Q: What does HSE06 give for the Mo 3d5/2 photoelectron line of KMoO3(IO3) (space group P21/c, no. 14)?
A: The binding energy with respect to the top of the valence band is 228.68 eV.